According to HSE06 hybrid DFT, the (010) Mg<sub>2</sub>GaGe surface in P2<sub>1</sub>/m (4.0 Å film) has an EA of 3.84 eV. According to r2SCAN meta-GGA, NiAgCu<sub>2</sub> in R3m has an a-axis lattice constant of 2.639 Å, a c lattice constant of 25.35 Å, a volumetric mass density of 9.569 g/cm^3, an avg. NN distance r<sub>NN</sub> of 2.522 Å and a shortest interatomic distance d<sub>min</sub> of 2.471 Å. At the DFT (PBEsol) level, ordered Hf<sub>1.5</sub>Zr<sub>0.5</sub>BiP in P3m1 shows a near-Fermi-level density of states (DOS, window half-width ≈ 0.4 eV) of 0.321 states/eV per atom. At the SevenNet-0 (machine-learned potential) level, the (10-11) Mo<sub>6</sub>Cr<sub>7</sub> surface in R-3m (8.2 Å film) shows an E<sub>surf</sub> of 2.72 J m-2.